Computed values

[scattering in proportion to the density of states in r2SCAN with spin-orbit coupling] CuFHoP in P4/nmm, temperature: 300: undoped Seebeck coefficient at 300 K (scattering rate proportional to the DOS) = -76 μV/K
[scattering in proportion to the density of states in r2SCAN with spin-orbit coupling] BrClZr2 in R3m, temperature: 300: undoped Seebeck coefficient at 300 K (scattering rate proportional to the DOS) = 90 μV/K
[scattering in proportion to the density of states in r2SCAN with spin-orbit coupling] intermetallic MgZrNi2Bi2 in I-42d, temperature: 300: undoped Seebeck coefficient at 300 K (scattering rate proportional to the DOS) = 447 μV/K
[scattering in proportion to the density of states in r2SCAN with spin-orbit coupling] Hg4SeTe3 in P-43m, temperature: 300: undoped Seebeck coefficient at 300 K (scattering rate proportional to the DOS) = -100 μV/K